DFT results

SevenNet-0 (machine-learned potential) run on Pb₂SiN₄ [Cc] finished: atomic volume = 14 Å³/atom
EAM (force field) run on CoPd₂Ni₃ [Amm2], -3.6% biaxial strain in the (001) plane finished: atomic volume = 12 Å³/atom
MACE-MPA-0 (machine-learned potential) run on Li2TaNbO6 [P4/m], at 1.5 GPa finished: atomic volume = 12 Å³/atom
PBE run on TaW [Pm-3m] finished: atomic volume = 17 Å³/atom